Computed values

When orthorhombic Pd5Bi in Cmme, no. 67 is calculated with LAK (remark: doubtful: it includes the strain energy of another functional's geometry), the ΔEf is -0.08 eV atom⁻¹. When IrPt3 in P4/nmm is calculated with r2SCAN-L (remark: doubtful: it includes the strain energy of another functional's geometry), the ΔEf is 0.03 eV atom⁻¹. We ran SevenNet-l3i5 (machine-learned potential) on tetragonal ZrNb4Co in P4/mmm, no. 123 and found that its volume is 17.7 A^3/atom. We ran r2SCAN on triclinic SiGe3N4O2 in P1, no. 1 (+4.5% biaxial strain parallel to (001), zero out-of-plane strain) and found that its average electron effective mass is 0.33 m_e.